Simulation summary

| Crystal | Symmetry | System | Functional | Remark | Result |
|---|---|---|---|---|---|
| tetragonal NiCuZnAl | P4mm, no. 99 | (110)-oriented surface, 4.1 Å thick film | HISS | doubtful: it includes the strain energy of another functional's geometry | surface energy 1.54 J/m2 |
| hexagonal ZrO | P-62m | Ga substituting for Zr (6-fold site), 1 in 18 | r2SCAN | - | substitution energy 3.81 eV |
| orthorhombic TiPtSi | Pnma, no. 62 | neutral C interstitial (C_{i}), supercell size: 24 atoms, reference: pure elements | r2SCAN | - | formation energy 2.11 eV |
| orthorhombic Hf2Zr4GaSb2 | Amm2, no. 38 | - | PET-MAD-S 1.6 (machine-learned potential) | - | bulk modulus 106 GPa |
| Mn3Cu3Se8 | R-3m | Fe substituting for Cu (4-fold site), 1 in 6 | PBEsol | - | lattice constant a 7.060 Å; lattice constant c 17.93 Å; mean distance from the doped site to its 4 nearest neighbours 2.288 Å; change in volume per atom -0.439 % |
| BaSrCuGe | - | (11-20) film, about 9 Å thick, orientation given in the ordered crystal's axes, with lanthanum in place of the outermost barium | LDA | - | density of states within about 0.2 eV of the Fermi level 0.952 states/eV per atom; largest spin moment on one atom 0.000 μB |
| Ca2PbSnO6 | P21/c | (010) surface, 5.8 Å film | r2SCAN | - | electron affinity 4.27 eV |
| rhombohedral SnS2 (tin disulfide) | R-3m, no. 166 | Ag dopant on a Sn site (AgSn) (site 1 of 2), sublattice concentration 1/12 | LDA | doubtful | substitution energy 2.25 eV |
| tetragonal Na2AgPO4 | I-42m, no. 121 | neutral P vacancy (VP), 32 atoms per supercell | r2SCAN | - | net spin moment of the cell 1 μB; largest spin moment on one atom 0.279 μB |
| Ca2GeS4 | Fddd | - | HISS+SOC | - | calculated band gap 3.67 eV |
| hexagonal WCo5 | P-62m, no. 189 | (10-10)-oriented surface, 15.1 Å thick film | PBEsol | - | surface energy 3.31 J/m2 |
| cubic antiperovskite rubidium auride oxide | - | Cl dopant on an O site (ClO), sublattice concentration 1/7 | r2SCAN+D3(BJ)-ATM | doubtful: it includes the strain energy of another functional's geometry | substitution energy -1.10 eV |
| orthorhombic YAu3 | Pmmn, no. 59 | - | r2SCAN+rVV10 | - | density of states within about 0.4 eV of the Fermi level 0.337 states/eV per atom |
| monoclinic K2YSbS4 | P2/m, no. 10 | neutral K vacancy (VK) (site 1 of 2), supercell size: 32 atoms, reference: pure elements | LDA | doubtful: it includes the strain energy of another functional's geometry | formation energy 3.00 eV |
| trigonal Mn2Ga2Si | P-3m1, no. 164 | - | r2SCAN+rVV10 | - | calculated band gap 0.00 eV |
| Zn4Al | - | (10-11) film, approx. thickness: 10 Å, orientation: {733} (parent cubic basis), substitution: Cd for outermost Zn | PBEsol | - | calculated band gap 0.00 eV |
| B2 IrAl | Pm-3m | Co substituting for Ir, 1 in 16 | r2SCAN | - | lattice constant a 2.988 Å; mean distance from the doped site to its 8 nearest neighbours 2.530 Å; change in volume per atom -0.700 % |
| tetragonal BaCaZn | P4/nmm, no. 129 | (101)-oriented surface, 11.1 Å thick film | PBEsol | - | work function 2.91 eV |
| trigonal YGa3Al2 | P-3m1, no. 164 | (10-10)-oriented surface, 7.8 Å thick film | r2SCAN | - | surface energy 0.93 J/m2 |
| cubic Mg4Rh8Al3Si | Pm-3m, no. 221 | - | PBEsol | doubtful | density of states within about 0.4 eV of the Fermi level 0.264 states/eV per atom; energy of mixing from MgRh2Si and MgRh2Al in the Fm-3m structure -26.23 meV/atom |
| triclinic BaAg2VSeS3 | P1, no. 1 | - | r2SCAN | doubtful: it includes the strain energy of another functional's geometry | energy of mixing from BaAg2VS4 and BaAg2VSe4 in the I222 structure 2.020 meV/atom |
| cubic Mn2FeAs | F-43m, no. 216 | - | r2SCAN | doubtful | magnetic moment 0.75 μB/atom |
| tetragonal Nb5Mo4Al | P4/mmm, no. 123 | (110)-oriented surface, 9.1 Å thick film | HSE06 | doubtful: it includes the strain energy of another functional's geometry | surface energy 2.65 J/m2 |
| orthorhombic WSSe | Pmma, no. 51 | sheet, 4 ML | TASK | - | ionization potential 5.01 eV |